Simulation summary

PET-OMat-S (machine-learned potential) run on GaAlBAs₃ [P3m1] finished: B_0 = 75 GPa
PBEsol run on GaInSb₂ [C222] finished: B_0 = 57 GPa
PBEsol run on InTe-II finished: B_0 = 49 GPa [experimental value: bulk modulus = 69.7 GPa (6-coordinate)]
PBEsol run on Ta3W3Al2 [R32] finished: B_0 = 225 GPa